Calculated properties

At the ωB97M-V/SMD//B3LYP-D4 with no outer waters level, Ce(C8H4O4)(H2O)8⁺ (aq) (tricapped trigonal prismatic, doublet, ligand bound by 1 carboxyl O; ligand, in any protonation state: phthalate) shows an IAO charge on Ce of 1.45 e, an intrinsic atomic orbital charge on the phthalate ligand of -1.41 e, an average net charge per water ligand from IAO population analysis of 0.12 e, a max q_IAO(H) of 0.427 e and a spin population on Ce of 1.01.